Q: What does GGA-PBEsol give for AsIn6P5 (No. 21) (+3% equibiaxial strain in (001), other strain components zero)?
A: The mean nearest-neighbor separation is 2.603 Å, the smallest first-neighbour distance of indium is 2.596 Å and the longest In bond length in the first coordination shell is 2.664 Å.

Task: estimate the GGA-PBEsol result for C2GeZnZr4 (No. 187).
Answer: atomic volume 16.4 Å3/atom